## interstitial oxygen impurity just beneath the (110) face of tungsten, weakest-bound O at 5.3 atoms/nm² (3/cell), most stable subsurface site at depth ≤ 2.15 Å, others still adsorbed
rev-vdW-DF2 results
remark: this method missed its lab check on pure metals; metastable, as a structure with another adatom moved lies lower
ΔE vs. O(ads): 4.08 eV

## C54-TiSi2(131), Si/Ti termination, with O in a subsurface interstitial site, axes a < b < c, the most weakly bound atom of an adsorbed layer of 5.4 O atoms/nm² (4 per cell), with the others left on the surface, most stable site up to 2.15 Å deep
r2SCAN+rVV10 on rescaled rev-vdW-DF2 geometries results
remark: the same calculation in rev-vdW-DF2 missed its lab check on pure metals; metastable, as a structure with another adatom moved lies lower
ΔE vs. O(ads): 1.87 eV